Simulation summary

Calculations on ordered Ga0.2Al0.8P0.8As0.2 (Cm) with r2SCAN (remark: doubtful) yield an electron effective mass of 0.33 m_e.